[GGA-PBEsol] tetragonal cadmium fluoride (P4₂/mnm, #136), +2.4% biaxial strain in the (001) plane, other dimensions held: mean distance to the nearest neighbour = 2.265 Å, shortest distance from Cd to its first shell of neighbours = 2.265 Å, longest distance from Cd to its first shell of neighbours = 2.279 Å